Crystal & Space group & Functional & Result & measured \\
\hline
Ti$_4$Tc & I4/m & r2SCAN meta-GGA & theoretical density 5.88 g/cm3; decomposition energy ΔE$_d$ (compound minus competing phases) 10 meV/atom; energy of cohesion 5.25 eV per atom; N(E$_F$) 1.28 per eV per atom & - \\
CdGa$_2$O$_4$ spinel & - & r2SCAN meta-GGA & theoretical density 6.57 g/cm3; decomposition energy ΔE$_d$ (compound minus competing phases) -12 meV/atom; energy of cohesion 4.45 eV per atom & density 6.62 g/cm³ (spinel, X-ray density) \\
PtI$_2$ & Pnnm & r2SCAN+D4 & theoretical density 6.94 g/cm3; decomposition energy ΔE$_d$ (compound minus competing phases) 44 meV/atom & PtI2 (P21/c): density 7.65 g/cm³ \\
SrPtF$_6$ & R$\bar{3}$ & r2SCAN meta-GGA & theoretical density 6.43 g/cm3; decomposition energy ΔE$_d$ (compound minus competing phases) -144 meV/atom; energy of cohesion 4.23 eV per atom & - \\
cubic perovskite BaNbO3 & Pm-3m & DFT (PBEsol) & theoretical density 6.84 g/cm3; N(E$_F$) 0.24 per eV per atom & - \\
Rb2Na3Nb5O15 & R3c & r2SCAN+rVV10 & theoretical density 4.96 g/cm3; decomposition energy ΔE$_d$ (compound minus competing phases) 21 meV/atom; energy of cohesion 6.02 eV per atom & - \\
RbPaCl$_6$ & F$\bar{4}$3m & r2SCAN meta-GGA & theoretical density 3.08 g/cm3; decomposition energy ΔE$_d$ (compound minus competing phases) 8 meV/atom; energy of cohesion 4.08 eV per atom & - \\
Hf$_2$OsSi$_2$ & P4/mbm & r2SCAN meta-GGA & theoretical density 12.38 g/cm3; energy of cohesion 6.92 eV per atom; N(E$_F$) 0.295 per eV per atom & - \\
Rb2P3 & Fmmm & r2SCAN+rVV10 & theoretical density 2.81 g/cm3; decomposition energy ΔE$_d$ (compound minus competing phases) -46 meV/atom; energy of cohesion 3.03 eV per atom & - \\
LuTaO$_4$ & P2$_1$ & r2SCAN meta-GGA & theoretical density 10.04 g/cm3; energy of cohesion 7.41 eV per atom & LuTaO4 (phase not stated): density 9.75 g/cm³ \\
BaMg2RhH8 & P-3m1 & r2SCAN+rVV10 & theoretical density 3.78 g/cm3; decomposition energy ΔE$_d$ (compound minus competing phases) 20 meV/atom; energy of cohesion 2.98 eV per atom; N(E$_F$) 0.13 per eV per atom & - \\
Li4TmCuO4 & C2/m & r2SCAN meta-GGA & theoretical density 5.49 g/cm3; decomposition energy ΔE$_d$ (compound minus competing phases) 98 meV/atom & - \\
CaIrO$_3$ & Cmcm & r2SCAN meta-GGA & theoretical density 8.24 g/cm3; decomposition energy ΔE$_d$ (compound minus competing phases) -2 meV/atom; energy of cohesion 5.45 eV per atom; N(E$_F$) 0.24 per eV per atom & - \\
ScCl & R$\bar{3}$m & r2SCAN+rVV10 & theoretical density 2.92 g/cm3; decomposition energy ΔE$_d$ (compound minus competing phases) -5 meV/atom; energy of cohesion 4.50 eV per atom; N(E$_F$) 0.63 per eV per atom & - \\
cubic GeTe & Fm$\bar{3}$m & r2SCAN+rVV10 & theoretical density 6.33 g/cm3; decomposition energy ΔE$_d$ (compound minus competing phases) 49 meV/atom; energy of cohesion 3.30 eV per atom & density 6.14 g/cm³ (halite); GeTe (R3m): cohesive energy 589 kJ/mol (heats of formation) \\
gamma-Nb$_4$N$_3$ & I4/mmm & r2SCAN meta-GGA & theoretical density 8.25 g/cm3; decomposition energy ΔE$_d$ (compound minus competing phases) 77 meV/atom; energy of cohesion 6.86 eV per atom; N(E$_F$) 0.35 per eV per atom & NbN0.75 (alloy, γ, I4/mmm): density 8.32 g/cm³ (pycnometric) \\